First-principles data

* MgPb₄Se₂S₃ in Imm2: HSE (remark: doubtful: it includes the strain energy of another functional's geometry) energy relative to the composition-weighted average of MgPb₄S₅ and MgPb₄Se₅ in their Immm forms 6.702 meV per atom